According to HSE06 ΔSCF on r2SCAN+rVV10 geometries, a surface Al atom (bonded to 3 O, and to O of the adsorbate; 0.3 Å above the adsorbate-free surface's top heavy atom) beside intact adsorbed iPrOH on clean α-Al2O3(0001) surface (surface concentration Γ = 0.73 nm⁻²) has an Al 2p3/2 binding energy shift relative to the substrate peak of -0.06 eV.